{"formula": "polar orthorhombic (Pca21) Hf0.5Zr0.5O2 with Sc on 6.25% of the cation sites and compensating vacancies on 1.56% of the O sites", "case": "clamped to the polar phase's (001) plane at -2% biaxial strain, in its own lowest orientation, one quasi-random Hf15Zr15Sc2O63 cell", "xc": "DFT (PBEsol)", "remark": "not checked against measurements", "shortest pseudocubic lattice parameter [Å]": 4.933, "second-longest pseudocubic lattice parameter [Å]": 5.128, "longest cell edge in the pseudocubic setting [Å]": 5.256}
{"formula": "AlN(0001) fully covered by NH2 and NH3 in a 3:1 ratio, one per top Al site", "case": "reaction N-H* + Ru(C6H6)(chd) → N-Ru(chd)(C6H6·H)* (Ru(C6H6)(chd) = (benzene)(1,3-cyclohexadiene)ruthenium), supercell area of 1.00 nm²", "xc": "HSE06-D3(BJ)//r²SCAN+rVV10", "remark": "not checked against measurements; the polar slab has an unscreened field", "ΔE, separated reactants → adsorbed products [eV]": 2.06}
{"formula": "polar orthorhombic (Pca21) ZrO2 with Y on 6.25% of the cation sites, Si on 3.12% of the cation sites and compensating vacancies on 1.56% of the O sites", "case": "stress-free, one quasi-random Zr29Y2SiO63 cell, lowest unconstrained path found for polarization reversal in 32 formula units", "xc": "HSE06 on r²SCAN+rVV10 geometries", "computed band-gap energy (at the transition state) [eV]": 5.1}
{"formula": "H2* on Mo(110) with C5H5 preadsorbed at 1.7 nm⁻²", "case": "A = 1.75 nm²", "xc": "rev-vdW-DF2", "remark": "this method missed its lab check on clean surfaces", "energy of adsorption (negative = exothermic) [eV]": -0.38}
{"formula": "beta-silicon nitride", "case": "Os(Si), total magnetic moment 1 μB for q = +1 and 0 μB for q = 0", "xc": "DD-r²SCAN", "remark": "such values missed their lab check", "Franck–Condon shift dFC in charge state +1, from the geometry of charge state 0 [eV]": 0.69, "mean number of phonons emitted (Huang–Rhys factor) on relaxing in charge state +1 from the charge 0 geometry": 15, "1D effective phonon energy ħΩ, charge +1, +1/0 CCD [meV]": 36, "Franck–Condon shift dFC in charge state 0, from the geometry of charge state +1 [eV]": 0.72, "mean number of phonons emitted (Huang–Rhys factor) on relaxing in charge state 0 from the charge +1 geometry": 15, "1D effective phonon energy ħΩ, charge 0, +1/0 CCD [meV]": 38}
{"formula": "alpha-alumina", "sg": "R-3c", "case": "migration of the N interstitial, path: the lowest for long-range travel, charge -3", "xc": "HSE06 hybrid DFT", "remark": "not checked against measurements", "lowest eigenvalue of the saddle-point elastic dipole tensor relative to the orientation-averaged ground state (positive for lattice expansion) [eV]": -5.8, "middle principal value of the elastic dipole difference between the transition state and the orientational average of the ground state, positive for expansion [eV]": 2.6, "highest principal value of the activation elastic dipole tensor (saddle point minus orientation-averaged ground state, positive for expansion) [eV]": 11.5}
{"formula": "product complex of the gas-phase reaction Ru(C2H5)Cp(CO)2 + SiCl(OSiH3)3 → RuCpCl(CO)2 + Si(OSiH3)3(CH2CH3)", "case": "singlet; second reactant: a molecular model of a chloride; surface modeled: silica", "xc": "PW6B95-D3(BJ)//ωB97X-D3(BJ)", "remark": "not checked against measurements", "H_rel (298 K, separated reactants as zero) [kJ/mol]": -38.5}
{"formula": "ion-pair production in the gas phase (e + SiH2(OH2) → SiH(OH2)⁺ + H⁻ + e)", "xc": "CCSD(T)//ωB97X-D3(BJ)", "remark": "not checked against measurements", "minimum energy thermochemically required for the reaction at 0 K [eV]": 8.93}
{"formula": "amorphous Al2O3 MIM capacitor with Ru(0001) electrodes", "case": "mean line of the regular Al atoms 3 to 5.5 Å from the metal in the amorphous Al2O3 in a stack", "xc": "LAK ΔSCF on r²SCAN geometries", "remark": "one small model of the interface; the stack has a lower, rebuilt form; the oxide's binding energies are probably too high", "Fermi-level-referenced Al 2p binding energy (calibrated with one measured line) [eV]": 74.86}
{"formula": "Si substituting for Co at the asymmetric 61.9° grain boundary (1 -5 5)/(-7 -1 1) (Σ17) in fluorite CoSi2", "case": "3.96 antisites per square nanometer, most stable of the structures examined", "xc": "r2SCAN meta-GGA", "remark": "not checked against measurements", "mean segregation energy per antisite atom (segregated state minus substitutional state in bulk CoSi2) [eV]": -0.43}
{"formula": "gas-phase dissociative ionization e⁻ + Mo(cod)(CO)4 → Mo(cod)(CO)3 + CO⁺ + 2 e⁻", "case": "cod: 1,5-cyclooctadiene", "xc": "B2GP-PLYP-D3(BJ)//ωB97X-D3(BJ)", "remark": "not checked against measurements", "minimum energy thermochemically required for the reaction at 0 K [eV]": 15.67}
{"formula": "4H-silicon carbide", "case": "(O(i)–N(i)) defect complex, 4H, q = +1, Cs symmetry", "xc": "PBEsol at r²SCAN's lattice", "⟨d(N–C)⟩ over 2 C neighbors of the defect N [Å]": 1.458, "d(O–C) at the defect [Å]": 1.443}
{"formula": "bare Cu(100)", "case": "ordered monolayer of the phosphonic acid C8H19O3P (R-PO(OH)2 → RPO3* + H2, R = octyl), 4.51 molecules per nm², 2 per cell", "xc": "rev-vdW-DF2", "remark": "this kind of calculation missed its lab check; such tilts were far too large", "average angle between the molecular tails and the surface normal [degrees]": 36}
{"formula": "YAl3N4", "sg": "Cm", "case": "Ta(Al), atomically ordered alloy, substitution at the 2a Wyckoff site, 4 neighbouring N atoms, average site–N distance 1.95 Å, atoms exchanged with the pure elements", "xc": "r²SCAN with HSE06 band edges", "remark": "not checked against measurements", "energy of defect formation with the Fermi level at the gap centre [eV]": -0.17, "ground-state defect charge for EF − EV = Eg/2 [e]": 2}
{"formula": "clean (-111) face of HfO2 in the monoclinic phase", "case": "Si atom (in Cl4Si2; bonded to 2 Cl and Si, and to O of the surface; one of 2 alike) of reacted Si2Cl6 (split into Cl4Si2 (on Hf and O) and 2 × Cl (on Hf)), coverage 0.76 × 10¹⁴ cm⁻²", "xc": "HSE06 ΔSCF on r²SCAN+rVV10 geometries", "remark": "its lab check passed, but had no case like this; other products may be lower", "BE(Si 2p3/2) relative to E_vac of the surface prior to adsorption (single-line experimental calibration) [eV]": 108.15}
{"formula": "As in place of one Ir atom 3.8 Å below the Ir(100) surface", "xc": "RPBE on rescaled rev-vdW-DF2 geometries", "remark": "the same calculation in rev-vdW-DF2 missed its lab check on pure metals; the real surface reconstructs, unlike this one", "E_subst for As replacing Ir, with μ(As) = E(AsH3, gas) − (3/2)E(H2, gas) and μ(Ir) = E(solid Ir) per atom [eV]": 1.19}